According to r²SCAN, the O-site N dopant in amorphous InGaZnO (In/Ga/Zn = 2/3/1) (charge +1, as N bonded to an O, with O bonded to Ga at 1.92 Å, Ga at 2.35 Å, and N bonded to Ga at 1.89 Å, Ga at 1.95 Å, In at 2.30 Å) (remark: a learned potential made the glass) has an O-N bond length of 1.505 Å, a highest harmonic LVM wavenumber of the defect in a rigid host of 829 cm^-1, a Bader charge of that O of -0.91 e and a Bader charge of that N of -0.93 e.